Computed values

At the rev-vdW-DF2 level, the Nb-on-Mo substitutional defect in suspended monolayer 2H-MoS₂ subjected to 2% equibiaxial tension shows a favored charge state with the Fermi energy at the gap centre of -1 e.

At the HSE06 level, single Se vacancy in a freestanding 2H-WSe₂ monolayer shows a favored charge state with the Fermi energy at the gap centre of 0.00 e, an upper limit of the stable charge-state range of 0.00 e and a lower limit of the stable charge-state range of -1 e.